DFT results

compound & case & theory & remark & ⁶⁷Zn quadrupolar coupling constant C_Q [MHz] & quadrupole asymmetry parameter η \\
\hline
amorphous In-Ga-Zn oxide (In:Ga:Zn = 2:1:3) & Zn atom (bonded to 4 O; 2.70 Å from the defect) at an O vacancy with one H 3.6 Å away (charge -1; as H on metal; the missing O was bonded to 1 In, 2 Ga and 1 Zn; the metals nearest to the vacant site are Ga at 1.3 Å, In at 1.7 Å, Zn at 2.7 Å, Ga at 3.1 Å and Zn at 3.3 Å) & DFT-r2SCAN & such values missed their lab check; a learned potential made the glass; metals trap two of the electrons, and in HSE06 such forms are almost never as stable as charge +1 & 29.5 & 0.63 \\